Computed values

| Compound | Space group | System | Method | Remark | Result |
|---|---|---|---|---|---|
| Si | No. 227 | substitutional Au on the Si site at the core of a vacancy-type Frank partial, Burgers vector 1/3⟨111⟩, line along ⟨110⟩, fault plane (111), core structure: 5/7 ring, with every atom fourfold, one defect per 15.4 Å of line | DFT (r2SCAN) | - | d<sub>NN</sub>(Au) at the dislocation core, q = -1 2.44 Å; q_Löwdin(Au) at the dislocation core, defect charge q = -1 0.62 e; lowest-energy site to core center distance (q = -1) 2.1 Å; ΔV/V (Voronoi) of its most favorable site in the clean core (q = -1) 5.8 % |
| amorphous InGaZnO_x (In/Ga/Zn molar ratio 3/1/2) | - | O atom (neighbours Ga at 1.88 Å (which has 5 O), Zn at 2.07 Å (5 O), In at 2.08 Å (5 O), Zn at 2.27 Å (5 O); 3.16 Å from the defect) at an O vacancy (charge +2; the missing O was bonded to 3 In; nearest metals In at 2.5 Å, In at 2.6 Å, In at 3.0 Å, Zn at 3.2 Å and Zn at 3.4 Å), 1 eV line broadening, absolute energy scale set by the measured peak of ZnO | r2SCAN with a full core hole | such values missed their lab check; a learned potential made the glass | rising-edge energy at 0.25 Mb in the O K-edge absorption spectrum 531.56 eV; O K-edge XAS centroid (528–548 eV) 538.79 eV; O K-edge XAS peak position (1st of 3 peaks) 534.7 eV; O K-edge absorption peak energy (2nd of 3 peaks) 540.7 eV; O K-edge XANES peak position (peak 3 of 3) 545.8 eV |
| an extra Ta atom in amorphous Ru46W28N26 | - | relaxed from the largest voids, mean over sites | DFT (r2SCAN) | not checked against measurements; a learned potential made the glass; the glass settled further at some sites | heat of solution relative to bulk Ta -0.95 eV |
| Ir | No. 225 | Ca dissolved | optB86b-vdW on r2SCAN geometries | the same calculation in r2SCAN missed its lab check on differences between solutes | equilibrium activation enthalpy of vacancy-assisted diffusion, with its most stable site as the zero of energy 3.87 eV |
| encounter complex for gas-phase formation of Rh(N(CH<sub>3</sub>)<sub>2</sub>)F<sub>5</sub> and SiH<sub>3</sub>F from RhF<sub>6</sub> and SiH<sub>3</sub>N(CH<sub>3</sub>)<sub>2</sub> by ligand exchange | - | multiplicity = 4 | ωB97X-D3(BJ) | - | Si–F separation for the bond created by the reaction 2.28 Å; silicon-fluorine bond order from Mayer analysis for the bond that the reaction forms 0.21 |
| amorphous indium gallium oxide with an atomic In:Ga ratio of 1:5 | - | Ga atom (bonded to 4 O; to 5 O without the defect; 2.16 Å from the defect) at an O vacancy (charge 0; the missing O was bonded to 2 In and 2 Ga; nearest metals Ga at 1.0 Å, Ga at 2.2 Å, In at 2.2 Å, In at 2.8 Å and Ga at 3.2 Å) | LAK on r2SCAN geometries | such values missed their lab check; a learned potential made the glass | C_Q (e²qQ/h) of ⁷¹Ga 21.7 MHz |
| ZrHfO<sub>4</sub> | No. 7 | H–Y defect pair (H<sub>i</sub>–Y<sub>Zr</sub>), polar orthorhombic phase, Hf and Zr in alternate (001) planes, charge -1, spin 1/2, about C1 symmetry, nucleus: Zr with 7 O at 2.11 to 2.28 Å and 1 H at 2.50 Å, with the most spin | PBEsol on HSE06 geometries | this charge is never the stable one | spin density integrated over the atom's Voronoi cell 0.289 electrons |
| regular Si-O bond near the interface of HfO2/nitrided SiO2 on Si(001) | - | 1.4 Å into the amorphous SiO2 from interface 2, the first interface of SiO2 with HfO2, total charge 0, reaction: Si-O + H2O → Si-OH + H-O | r2SCAN+rVV10 | one path at one site in one model; the reactants have a lower arrangement; not checked against measurements | energy change from the isolated neutral site and gaseous H<sub>2</sub>O to the initial state -0.46 eV |
| intermediate 2 of the aqueous Si(OH)<sub>3</sub>-OSi(OH)<sub>3</sub> + HF reaction (Si-O bond breaking, cluster model of SiO<sub>2</sub>) | - | 6 further explicit waters, etchant at 1 mol/L, associative path; at this point: adduct | B3LYP-D4/C-PCM | - | d(Si–O) for the bond to the leaving group 1.927 Å; length of the new Si-F bond 1.691 Å; angle of the new bond relative to the bond to the leaving group 176 degrees |
| gaseous AsCl2(hmds) | - | name: (bis(trimethylsilyl)amino)dichloroarsine | PBE0-D3(BJ)//ωB97X-D3(BJ) | not checked against measurements | IP_vert 8.87 eV; adiabatic ionisation potential (AIP) 8.38 eV; EA_adiab 1.65 eV; anion vertical electron detachment energy (VEDE) 3.44 eV |
| ferroelectric o-phase (Pca21) Hf<sub>0.5</sub>Zr<sub>0.5</sub>O<sub>2</sub> (001) layer between two grounded O-terminated RuO<sub>2</sub> (100) contacts | - | 8 cation planes thick, ordered alloy, rutile RuO2 strained to fit the film, abrupt single-domain model, polarization counted from cubic fluorite, with 1/2 O removed and 1/2 F added for each outermost cation at its top interface, at the bottom electrode | RPBE on r2SCAN+rVV10 geometries | the same calculation in r2SCAN+rVV10 missed its lab check; an electrode reconstructed; sensitive to spin; includes any change in the interface's bonding | electron barrier change ΔΦ<sub>n</sub> upon polarization switching (away from the electrode minus toward it) 1.46 eV |
| α-cristobalite SiO2(101) with 4.9 single silanols per nm² | - | reaction O-H* + SiMe3(OMe) + NH3 → O-SiMe3* + MeOH + NH3 (first ligand exchange), 1.63 nm² cell | rev-vdW-DF2//r2SCAN+rVV10 | r2SCAN+rVV10 missed its lab check on barriers; a higher saddle may lie on the way; a lower path may exist; the saddle covers only a later part of the step; the saddle covers only part of the step | backward barrier from the adsorbed products 1.17 eV |
| amorphous gallium zinc oxide with an atomic Ga:Zn ratio of 5:1 | - | O atom (bonded to 1 Ga and 2 Zn; 3.78 Å from the defect) at an O vacancy with one H 2.8 Å away (charge -1; as H on metal; the missing O was bonded to 3 Ga; the metals nearest to the vacant site are Ga at 1.5 Å, Ga at 1.6 Å, Ga at 2.3 Å, Ga at 2.9 Å and Ga at 3.1 Å) | HSE06 on r2SCAN geometries | such values missed their lab check; a learned potential made the glass; metals trap two of the electrons | electric quadrupole coupling constant C_Q of the O-17 nucleus 5.18 MHz |
| 4H-SiC | - | Ti–As defect pair (Ti<sub>Si</sub>–As<sub>Si</sub>), 4H polytype, charge 0, spin 1/2, on the hexagonal site of Si and the quasi-cubic site of Si, about Cs symmetry, nucleus: Si with 4 C at 1.83 to 1.90 Å, 3.11 Å from the atom with the most spin, mean of 2 alike | PBEsol on HSE06 geometries | rough, as it's sensitive to the k-mesh; the isotropic part lacks core polarization | isotropic HFCC of ²⁹Si -34.6 MHz; A<sub>dip</sub>(²⁹Si) (A∥ = A<sub>iso</sub> + 2A_dip) -1.17 MHz |
| reaction AlH3(N(CH3)3)* → AlH2(N(CH3)3)* + H* on Al-terminated Al3Ti(110) precovered with 10.0 Cl per nm² | - | surface cell area 1.4 nm² | rev-vdW-DF2 | this method missed its lab check on clean surfaces' barriers; the surface itself rearranges; an adsorbed state may be short-lived; it may split as it lands; the layer has a lower arrangement that the search missed; the layer rearranges into a higher form than its reference, and a lower one may exist; may include a further rebuilding of the surface; no saddle, and the path may rise further | top of the proposed energy profile, referenced to the adsorbed reactant 0.69 eV |
| second transition state for Si–N bond breaking in SiCN wet etching by aqueous HF with H<sub>3</sub>O⁺ (cluster model SiF<sub>3</sub>-N(CH<sub>3</sub>)SiH<sub>3</sub>) | - | 3 further explicit waters, etchant at 1 mol/L, its parts already together, associative path; at this point: H transfer | B3LYP-D4/C-PCM | - | d(Si–N) for the bond to the leaving group 1.784 Å; magnitude of the imaginary wavenumber 602 cm^-1 |